Formula	Space group	Theory	Remark	Energy of mixing ΔE_mix (reference states: TaRu and NbRu, both in space group P4/mmm) [meV per atom]
ordered Ta₀.₅Nb₀.₅Ru	P4/mmm, no. 123	MS2	doubtful: it includes the strain energy of another functional's geometry	0.460
ordered Ta₀.₇₅Nb₀.₂₅Ru	I4/mmm, no. 139	optPBE-vdW	doubtful: the cell and its end members may not have kept one structure	-0.563